GaMg2 (R32) | LDA (remark: doubtful) | density of states N(E) averaged over approximately E_F ± 0.4 eV 0.329 states/eV per atom
Al3InZn4Sr2 (C222), Li replacing Zn (Li_Zn) (site 2 of 3), 1 in 12 | vdW-DF-cx | density of states N(E) averaged over approximately E_F ± 0.4 eV 0.403 states/eV per atom
Au2Cu (Pnma), (010) surface, 8.0 Å film | vdW-DF3-opt1 | calculated band-gap energy 0.00 eV
Pd4RuTi3 (P4/mmm) | PET-OMAD-S (machine-learned potential) (remark: without LO-TO splitting) | highest Γ-point phonon frequency 292 cm-1
MgZn3O4 (Pmc21), P substituting for O (site 3 of 4), 1 in 16 | r²SCAN | calculated energy separation between the highest filled and lowest empty states 0.000 eV
Pt2SnS4Se2 (P3m1), neutral Se antisite on the Sn site (Se_Sn), 36-atom cell, from the pure elements | r²SCAN+D3(BJ) | formation energy 2.12 eV
HgCd2Mg2SSe4 (Pm) | r²SCAN | hole eff. mass (directional harmonic avg.) 0.335 m_e | median photon energy hν for optical transitions 5.626 eV | enthalpy of mixing ΔH_mix from the R3m end members Mg2Cd3SSe4 and Mg2Hg3SSe4 1.166 meV/atom
SnPb4SSe4 (I4/m), (110)-oriented surface, 13.5 Å film | r²SCAN | ionization energy 4.53 eV